| crystal | system | functional | remark | initial-state Ga 1s core-level binding energy shift relative to the Ga average in the defect-free film [eV] | initial-state gallium 1s core-electron binding energy minus that of the same atom without the defect [eV] |
|---|---|---|---|---|---|
| a-InGaZnO4 (cooling rate 3 K/ps) | Ga atom (bonded to 4 O; 2.50 Å from the defect) at interstitial H (charge -1; as a hydroxyl; nearest metals Ga at 2.4 Å, Ga at 2.5 Å, Zn at 2.5 Å, Ga at 2.6 Å and In at 2.7 Å) | r2SCAN | not checked against measurements; a learned potential made the glass; metals trap two of the electrons, and in HSE06 such forms are almost never as stable as charge +1; includes a lasting rearrangement of the glass; without the cell's charged background, about 0.2 eV higher per unit of positive charge; with the core hole its sign may differ | 0.21 | -0.06 |